Calculated properties

Calculations on an In atom (bonded to 6 O; 3.62 Å from the defect) at two interstitial H from a split H2 (charge 0; as one H on metal and a hydroxyl; the metals nearest to either H are In at 1.9 Å, In at 2.1 Å, In at 2.6 Å, In at 2.6 Å and In at 3.1 Å) in non-crystalline In2O3 with r²SCAN (remark: not checked against measurements; a learned potential made the glass; includes a lasting rearrangement of the glass; with the core hole its sign may differ) yield an initial-state In 1s core-level binding energy shift relative to the In average in the defect-free film of -0.22 eV and an In 1s binding energy shift without final-state effects, relative to the same atom in the absence of the defect of -0.11 eV.